Simulation summary

When Co3Pt4Cu5 (space group P3m1) is calculated with PBEsol, the cell volume per atom is 12.7 Å³ per atom.

When monoclinic IrTa9 (space group No. 12) (ε_[010] = -1%, uniaxial) is calculated with SevenNet-l3i5 (machine-learned potential), the cell volume per atom is 17.9 Å³ per atom.

We ran PBEsol on tetragonal PbSTeZn (space group No. 119) (same cell size and shape as PbCdSTe) and found that its electronic density of states near the Fermi level (within about 0.2 eV) is 0.153 states/eV per atom.

When monoclinic Al3AsB2Sb4 (space group No. 8) is calculated with PET-OMat-S+D3(BJ) (machine-learned potential), the K0 is 70 GPa.

When rhombohedral CuGaLaPd (space group No. 160) is calculated with PBEsol, the electronic density of states near the Fermi level (within about 0.2 eV) is 0.667 states/eV per atom and the average band velocity magnitude at EF is 4.490 10⁵ m/s.

When orthorhombic CrIr2 (space group No. 63) is calculated with r2SCAN, the electronic density of states near the Fermi level (within about 0.2 eV) is 0.683 states/eV per atom.

We ran optB88-vdW on cubic BaInO6SrV (space group No. 216) and found that its calculated minimum direct energy gap is 1.840 eV.

We ran AM05 on hexagonal Ni3Si2Y (space group No. 191) and found that its electronic density of states near the Fermi level (within about 0.2 eV) is 0.774 states/eV per atom.

We ran r2SCAN on tetragonal GeMg2P4Pb (space group No. 82) and found that its calculated bandgap energy is 1.16 eV.

When orthorhombic ordered Mg3PdAl0.5Ga0.5 (space group No. 25) (ε_[010] = -1%, uniaxial) is calculated with r2SCAN (remark: doubtful), the strain energy is 0.577 meV atom⁻¹.

We ran PET-OMat-S (machine-learned potential) on monoclinic HgTe3Zn2 (space group No. 8) (Cm ordering) and found that its cell volume per atom is 31.9 Å³ per atom.

When tetragonal ordered HfIrCoIn0.5Ga0.5 (space group No. 115) (P-4m2 configuration, 100% heteroatomic pairs) is calculated with PBEsol, the cell volume per atom is 15.2 Å³ per atom.

When TaRu5CoAl5 (space group I-4m2) is calculated with OFR2, the electronic density of states near the Fermi level (within about 0.4 eV) is 0.569 states/eV per atom.

We ran SevenNet-0 (machine-learned potential) on monoclinic Cu8Ti3 (space group No. 12) and found that its Voigt–Reuss–Hill shear modulus is 14.07 GPa, its VRH Young's modulus is 40.08 GPa, its νH is 0.424, its polycrystalline longitudinal sound velocity is 3.759 km/s, its S-wave velocity of the polycrystalline material is 1.365 km/s and its Debye temperature from elastic constants is 196.1 K.

When 3R-InSe (ε_[1-100] = -2%, uniaxial) is calculated with HSE06+D3, the calculated minimum direct energy gap is 1.348 eV, the strain energy is 2.327 meV atom⁻¹ and the σ_uniaxial (tensile > 0) is -1.234 GPa. When unstrained InSe (rhombohedral, R3m) is measured, the smallest direct gap is 1.35 eV.

When monoclinic C2H6Hg (space group No. 14) (P = 0.5 GPa) is calculated with HSE06+D3 (remark: doubtful), the direction-averaged hole mass mh (harmonic mean) is 2.478 m_e.